compound	system	theory	remark	result
anatase TiO2 (I41/amd) with Ge on 6.25% of the Ti sites (1.8×10²¹ cm⁻³)	periodic array of neutral dopants, at the undoped r2SCAN lattice	r2SCAN meta-GGA	not checked against measurements	mean stress-free linear lattice strain -0.149 %; c-axis strain ε_c for an unconstrained cell 0.050 %; strain normal to the c axis if the cell were allowed to relax -0.248 %; ratio of linear lattice strain to dopant concentration, ε/N -0.81 Å³; calculated bandgap shift caused solely by the dopants' lattice strain 0.018 eV
La_Sr-doped cubic SrTiO3 (Pm-3m) at 12.5% Sr-site occupancy (2.1×10^21 cm^-3)	periodic neutral impurities, r2SCAN lattice of the undoped host	r2SCAN meta-GGA	not checked against measurements; forms that distort the whole host were lower	mean stress-free linear lattice strain 0.091 %; ratio of linear lattice strain to dopant concentration, ε/N 0.43 Å³; calculated bandgap shift caused solely by the dopants' lattice strain -0.006 eV
AlAs (F-43m) with 6.25% of the Al atoms replaced by C (1.4×10²¹ cm⁻³)	periodic neutral impurities, r2SCAN lattice of the undoped host	r2SCAN meta-GGA	not checked against measurements	mean stress-free linear lattice strain -0.907 %; ratio of linear lattice strain to dopant concentration, ε/N -6.64 Å³; calculated bandgap shift caused solely by the dopants' lattice strain -0.041 eV
SiGe (F-43m) with 6.25% of the Si atoms replaced by Zn (1.5×10²¹ cm⁻³)	ordered alloy, periodic dopants in charge state q = 0, undoped lattice parameters from r2SCAN	r2SCAN meta-GGA	not checked against measurements	mean stress-free linear lattice strain 0.087 %; ratio of linear lattice strain to dopant concentration, ε/N 0.59 Å³; calculated bandgap shift caused solely by the dopants' lattice strain 0.004 eV
ZnSe (F-43m) with Na on 3.12% of the Zn sites (6.9×10²⁰ cm⁻³)	periodic array of neutral dopants, at the undoped r2SCAN lattice	r2SCAN meta-GGA	not checked against measurements	mean stress-free linear lattice strain 0.289 %; ratio of linear lattice strain to dopant concentration, ε/N 4.20 Å³; calculated bandgap shift caused solely by the dopants' lattice strain -0.037 eV
InSb (space group F-43m) doped with 4.5×10²⁰ cm⁻³ Se occupying 3.12% of the Sb sublattice	neutral dopant superlattice, r2SCAN+rVV10 cell parameters of the undoped host	r2SCAN meta-GGA	not checked against measurements; rough, as the carriers share unlike valleys	mean stress-free linear lattice strain 0.005 %; ratio of linear lattice strain to dopant concentration, ε/N 0.11 Å³; calculated bandgap shift caused solely by the dopants' lattice strain -0.001 eV
GaSb (space group F-43m) doped with 5.5×10²⁰ cm⁻³ Tl occupying 3.12% of the Ga sublattice	neutral dopant superlattice, r2SCAN+rVV10 cell parameters of the undoped host	r2SCAN meta-GGA	-	mean stress-free linear lattice strain 0.264 %; ratio of linear lattice strain to dopant concentration, ε/N 4.80 Å³
2H-WSe2 (space group P63/mmc) with P replacing 2.08% of the Se atoms (6.7×10²⁰ cm⁻³)	layered bulk, ordered array of neutral dopants, undoped r2SCAN+rVV10 cell	r2SCAN+rVV10	not checked against measurements; rough, as the carriers share unlike valleys	mean stress-free linear lattice strain -0.179 %; c-axis strain ε_c for an unconstrained cell -0.732 %; strain normal to the c axis if the cell were allowed to relax 0.097 %; ratio of linear lattice strain to dopant concentration, ε/N -2.67 Å³; calculated bandgap shift caused solely by the dopants' lattice strain -0.036 eV